Formula & Theory & Remark & pKa value at 25 °C \\
\hline
the aqueous equilibrium [Al(OH)2(H2O)3]⁺ ⇌ [Al(OH)3(H2O)2] + H⁺ & PBE0-D3(BJ)/SMD//B3LYP-D4 with no outer waters and a literature proton hydration energy & the same calculation in ωB97M-V/SMD missed its lab check; the method's mean absolute error on like measurements is 4.1 log units & 3.1 \\